Q: What does r²SCAN+rVV10 give for bis(acetylacetonato)dicarbonylruthenium adsorbed on a full inhibitor layer of aniline (bound by aniline → C6H6N* + ½ H2; 1.9 per nm²), less one molecule per cell, on bare ruthenium(0001) (1.57 nm² surface unit cell)?
A: The d$_{min}$(C_molecule–Ru_surface) is 2.04 Å, the closest Ru···Ru contact between the adsorbed molecule and the surface is 2.55 Å, the z(Ru, precursor) − z(top heavy atom, undisturbed layer) is 0.0 Å and the Bader net charge of the adsorbate is -1.55 e.